A C atom (bonded to 4 F) of intact adsorbed CF4 on bare monoclinic HfO2(-111) (coverage 0.76 per nm²) was studied in PBEsol ΔSCF on r2SCAN+rVV10 geometries (remark: its lab check passed, but had no case like this; less sure, as electrons probably drifted into a level that the hole pulls down), where its carbon 1s ionisation energy referred to the adsorbate-free surface's vacuum level after calibration against a single measured line equals 300.89 eV.